First-principles data

## LaCuAl6 (P4/mmm)
DFT (PBEsol) results
density of states within about 0.2 eV of the Fermi energy: 0.270 states/eV per atom
isotropic shear modulus μ (Hill approximation): 44.30 GPa
polycrystalline Young's modulus (Hill): 112.6 GPa
C11: 115.0 GPa
C12: 56.59 GPa
C13: 63.31 GPa

## Pd3FeAg2 (P4/mmm)
HSE06 hybrid DFT results
density of states within about 0.2 eV of the Fermi energy: 0.298 states/eV per atom
DOS spin polarization near EF: -32.78 %
largest atomic spin magnetic moment: 3.744 μB